AgCu2NbSe4 (space group P-42m) / r2SCAN and r2SCAN+rVV10 (remark: signs depend on the cell's orientation) / r41^el: 0.76 pm/V / r63^el: 0.68 pm/V
TiCaTeO₆ (space group P312) / r2SCAN meta-GGA (remark: signs depend on the cell's orientation) / r22^el: -0.71 pm/V / r41^el: 0.00 pm/V
ScGeSbO₆ (space group P4₂nm) / r2SCAN meta-GGA (remark: signs depend on the cell's orientation) / r33^el: 0.13 pm/V / r13^el: -0.14 pm/V / r51^el: -0.13 pm/V
cubic sodium thioantimonate / r2SCAN meta-GGA (remark: signs depend on the cell's orientation) / r41^el: -3.11 pm/V
Sc₄CuYS₈ (space group R3m) / r2SCAN meta-GGA (remark: signs depend on the cell's orientation) / r33^el: -5.19 pm/V / r51^el: 2.45 pm/V / r22^el: -2.15 pm/V / r13^el: 2.42 pm/V
wurtzite zinc telluride / r2SCAN and r2SCAN+rVV10 (remark: signs depend on the cell's orientation) / r33^el: -3.99 pm/V / r13^el: 1.46 pm/V / r51^el: 1.43 pm/V
ZnS (zinc sulfide) (space group P6₃mc) / r2SCAN meta-GGA (remark: signs depend on the cell's orientation) / r33^el: -1.56 pm/V / r51^el: 0.75 pm/V / r13^el: 0.75 pm/V
half-Heusler BiPdLa / r2SCAN and r2SCAN+rVV10 (remark: signs depend on the cell's orientation) / r41^el: 6.06 pm/V
BaTaVO6 (space group P3) / r2SCAN meta-GGA (remark: signs depend on the cell's orientation) / r51^el: 0.83 pm/V / r22^el: 1.09 pm/V / r11^el: -1.12 pm/V / r13^el: 0.58 pm/V / r33^el: -1.20 pm/V / r41^el: 0.00 pm/V
ZnGa₂S₄ (zinc thiogallate) (space group P-42m) / r2SCAN meta-GGA (remark: signs depend on the cell's orientation) / r41^el: -1.73 pm/V / r63^el: -1.69 pm/V
Y2In2SeS3 (space group P3m1) / r2SCAN and r2SCAN+rVV10 (remark: signs depend on the cell's orientation) / r33^el: -0.80 pm/V / r22^el: -0.29 pm/V / r13^el: -0.09 pm/V / r51^el: -0.08 pm/V
CrLiRbO₄ (space group P31c) / r2SCAN meta-GGA (remark: signs depend on the cell's orientation) / r33^el: -1.48 pm/V / r51^el: 0.52 pm/V / r11^el: -0.61 pm/V / r13^el: 0.53 pm/V